DFT results

CsAg2CeF8 (cesium silver cerium fluoride) (I422) was studied in r²SCAN, where its 5p-projected electron count per Cs site in the occupied bands equals 6.0, its DOS-weighted average of E − EF over occupied Cs 5p states equals -6.10 eV, its 4d-projected electron count per Ag site in the occupied bands equals 9.5, its DOS-weighted average of E − EF over occupied Ag 4d states equals -2.27 eV, its 5d-projected electron count per Ce site in the occupied bands equals 1.1 and its DOS-weighted average of E − EF over occupied Ce 5d states equals -4.57 eV.